At the transition-state theory on optB88-vdW//r2SCAN+rVV10 level, the reaction [C4H11O3Si]H* + MoO2Cl2 → [C4H11O3Si]MoO2Cl* + HCl at a full inhibitor layer of butyltrihydroxysilane (bound by Si(nBu)(OH)3 → SiC4H11O3* + ½ H2; 5.2 per nm²) on bare Mo(110) (1.54 nm² cell, gas at 10 Pa) (remark: not checked against measurements; from a constrained structure, not a true saddle; the reference layer relaxed to a lower form; the top may be a constrained point on the way into the layer; with estimated vibrations) shows a log10 of the reaction probability at 400 °C of -9.5.